DFT results

Crystal & Symmetry & System & Theory & Remark & Result \\
\hline
intermetallic Ti₂Pd₃ & Cmcm, #63 & - & r2SCAN meta-GGA & - & computed energy gap 0.00 eV \\
MgCdIn₄O₈ (magnesium cadmium indium oxide) & C2/m, #12 & In-site Pb (6-fold site), 1 of 8 replaced & MACE-MPA-0 (machine-learned potential) & - & substitution energy E_sub 2.05 eV \\
famatinite-type Cu₃SbSe₄ & - & Cu-site Te (site 2 of 2), 1 of 12 replaced & N12 & doubtful: it includes the strain energy of another functional's geometry & substitution energy E_sub 1.64 eV \\
MgNb₂S₄ (magnesium niobium sulfide) & Pnnm, #58 & (001) surface plane, film 5.0 angstroms in thickness & PET-MAD-S 1.6+D3(BJ) (machine-learned potential) & - & surface energy σ 1.67 J m-2 \\
CoRhF₆ (cobalt rhodium fluoride) & R-3, #148 & - & DFT (PBEsol) & - & DOS within ~0.2 eV of E_F 0.660 states/eV per atom; spin polarization near the Fermi level -89.75 %; Voigt–Reuss–Hill shear modulus 35.14 GPa; Young's modulus (Voigt–Reuss–Hill average) 82.36 GPa; second-order elastic constant C11 77.60 GPa; second-order elastic constant C12 -1.74 GPa \\
Bi2AsS & R-3m & (11-20) surface, 8.0 Å film & r2SCAN+SOC & doubtful: it includes the strain energy of another functional's geometry & surface energy σ 0.30 J m-2 \\
intermetallic Y₅RuAg₄(101) & P4/mmm, #123 & film 10.3 angstroms in thickness & DFT (PBEsol) & - & DOS within ~0.2 eV of E_F 0.858 states/eV per atom \\
Ga₆AlInAs₇Sb & Cm, #8 & - & PET-OMAD-S (machine-learned potential) & - & bulk modulus B_0 60 GPa \\